First-principles data

BEEF-vdW gives Mg2Pt (I4/mcm) (remark: doubtful) a DOS near EF (about ±0.2 eV) of 0.252 states/eV per atom.
HSE06 predicts that Cu5In (R32) has a DOS near EF (about ±0.2 eV) of 0.233 states/eV per atom.
rMS-RPBEl gives orthorhombic Al3Pd5 (Cmmm, #65) a DOS near EF (about ±0.2 eV) of 0.339 states/eV per atom.
LDA predicts that tetragonal CuPd2V (P4/mmm, #123) has a DOS near EF (about ±0.2 eV) of 0.853 states/eV per atom, a ⟨vF⟩ of 3.489 10⁵ m/s, a shear modulus (VRH average) of 86.88 GPa, a Hill-averaged Young's modulus of 230.1 GPa, a single-crystal elastic constant C11 of 352.4 GPa and a single-crystal elastic constant C12 of 127.3 GPa.
rSCAN predicts that tetragonal WSc (P4/nmm, #129) (on the lattice of TiW) has a DOS near EF (about ±0.2 eV) of 0.692 states/eV per atom and a ⟨vF⟩ of 4.190 10⁵ m/s.
TM gives rhombohedral In2Ga3P2Bi3 (R3m, #160) a DOS near EF (about ±0.2 eV) of 0.102 states/eV per atom.
PBEsol gives orthorhombic PtIrMoW (Pmmm, #47) a DOS near EF (about ±0.2 eV) of 0.604 states/eV per atom, a ⟨vF⟩ of 4.863 10⁵ m/s, a shear modulus (VRH average) of 193.3 GPa, a Hill-averaged Young's modulus of 487.0 GPa, a Poisson's ratio νH in the Hill approximation of 0.260 and a vL (polycrystal) of 5.640 km s⁻¹.
AM05 predicts that trigonal HfY2As3 (P-3m1, #164) (on the lattice of Y2HfP3) has a DOS near EF (about ±0.2 eV) of 0.263 states/eV per atom.
TASK gives rhombohedral In5N2P2As (R3m, #160) (+1.6% biaxial strain in the (0001) plane) a DOS near EF (about ±0.2 eV) of 0.056 states/eV per atom.
LDA gives monoclinic Bi2Ni (C2/m, #12) (at 1 GPa) a DOS near EF (about ±0.2 eV) of 0.465 states/eV per atom.
WC predicts that tetragonal Cr8Mo (I4/mmm, #139) has a DOS near EF (about ±0.2 eV) of 0.697 states/eV per atom.
r²SCAN+SOC gives tetragonal PtMo (P4/mmm, #123) a DOS near EF (about ±0.2 eV) of 0.822 states/eV per atom.
MS2 predicts that orthorhombic GaSc3O (Pmmm, #47) has a DOS near EF (about ±0.2 eV) of 0.505 states/eV per atom.
HISS gives hexagonal Ti2Se (P63/mmc, #194) (on the lattice of Zr2Se) a DOS near EF (about ±0.2 eV) of 0.596 states/eV per atom.
TM predicts that tetragonal PbZnAg2Te4 (I-42m, #121) has a DOS near EF (about ±0.2 eV) of 0.347 states/eV per atom.
PBEsol gives tetragonal Au2VNb (P4/mmm, #123) (-1.5% biaxial strain in the (110) plane) a DOS near EF (about ±0.2 eV) of 1.089 states/eV per atom, a ⟨vF⟩ of 3.427 10⁵ m/s, an energy relative to the unstrained structure of 6.461 meV/atom and an average of the two in-plane principal stresses (tension taken as positive) of -4.063 GPa.
r2SCAN predicts that TiRu2RhAl2 (P4mm) has a DOS near EF (about ±0.2 eV) of 0.312 states/eV per atom, an unscreened plasma energy averaged over polarisation directions of 4.620 eV, an ab-plane unscreened plasma frequency of 4.660 eV, a c-axis unscreened plasma energy of 4.540 eV, an orientation-averaged ρλ product of 14.57 10⁻¹⁶ Ω m² and a ρλ figure of merit for basal-plane transport of 15.20 10⁻¹⁶ Ω m².
TASK gives tetragonal SnIrCa (P4/nmm, #129) (+1.5% biaxial strain in the (001) plane) a DOS near EF (about ±0.2 eV) of 0.432 states/eV per atom.
PBEsol gives WN (P-62m) (on the lattice of TaN) a DOS near EF (about ±0.2 eV) of 0.943 states/eV per atom, an unscreened plasma energy averaged over polarisation directions of 5.037 eV, an ab-plane unscreened plasma frequency of 5.148 eV, a c-axis unscreened plasma energy of 4.808 eV, an orientation-averaged ρλ product of 7.713 10⁻¹⁶ Ω m² and a ρλ figure of merit for basal-plane transport of 8.023 10⁻¹⁶ Ω m².
r2SCAN gives orthorhombic MoNbTi2N2 (Imm2, #44) (on the lattice of Ti2VMoN2) a DOS near EF (about ±0.2 eV) of 0.462 states/eV per atom, an unscreened plasma energy averaged over polarisation directions of 3.117 eV and an orientation-averaged ρλ product of 17.68 10⁻¹⁶ Ω m².
mTASK gives hexagonal CoGe2 (P-62m, #189) a DOS near EF (about ±0.2 eV) of 0.427 states/eV per atom and a highest spin magnetic moment among all atomic sites of 1.411 μB.
WC predicts that cubic InCuCs2Cl6 (Fm-3m, #225) has a DOS near EF (about ±0.2 eV) of 0.204 states/eV per atom.
HSE06 gives cubic SnAu2Zn (Fm-3m, #225) a DOS near EF (about ±0.2 eV) of 0.386 states/eV per atom and a ⟨vF⟩ of 12.49 10⁵ m/s.
PBEsol gives orthorhombic SnSi7 (Amm2, #38) (on the lattice of GeSi7) a DOS near EF (about ±0.2 eV) of 0.041 states/eV per atom.